Formula & Space group & Theory & Remark & ΔH_mix relative to CaMgCuS3 (P-62m) and CaMgCdS3 (P-62m) [meV per atom] \\
\hline
CuCdMg2Ca2S6 & P31m & PET-OMat-S (machine-learned potential) & doubtful: the cell and its end members may not have kept one structure & 0.818 \\